{"formula": "Au2PdMg4Li", "sg": "R-3m, #166", "xc": "r²SCAN", "lightness (L*)": 83, "CIELAB a*": 15, "colour coordinate b*": 2, "CIELAB chroma": 15}
{"formula": "MoLaN3", "sg": "R3c, #161", "xc": "r²SCAN", "bulk modulus divided by modulus of rigidity": 3.10, "longitudinal sound velocity [km/s]": 5.56, "shear wave velocity [km/s]": 2.64, "Debye velocity [km/s]": 2.97, "θ_Debye [K]": 375, "minimum lattice thermal conductivity [W/mK]": 1.1}
{"formula": "Cr2Ca3Si4O14", "sg": "C2/c, #15", "xc": "r2SCAN+U", "magnetic moment [μB per atom]": 0.0}
{"formula": "Al3AuZr3", "sg": "Cmcm, #63", "xc": "r²SCAN", "lightness (L*)": 74, "CIELAB a*": 0.00, "colour coordinate b*": 3, "CIELAB chroma": 3}